N adatom on Rh(111) already carrying 9.9 O atoms/nm², slab cell with a surface area of 1.01 nm² | rev-vdW-DF2 (remark: the layer rearranges into a higher form than its reference, and a lower one may exist; the search may have missed a lower arrangement of the layer) | minimum bond length from adsorbed-species nitrogen to surface rhodium: 1.87 Å